Simulation summary

crystal & symmetry & system & method & remark & isotropic ⁶⁷Zn hyperfine coupling a [MHz] & axial ⁶⁷Zn hyperfine coupling b (A∥ = a + 2b) [MHz] \\
\hline
wurtzite ZnO & P63mc & Mn on Zn's site, charge 0, spin 5/2, about C3v symmetry, nucleus: Zn with 4 O at 1.97 to 1.98 Å, 3.22 Å from the atom with the most spin, mean of 3 alike & DD-PBE0 on HSE06 geometries & the isotropic part lacks core polarization & 0.45 & 0.13 \\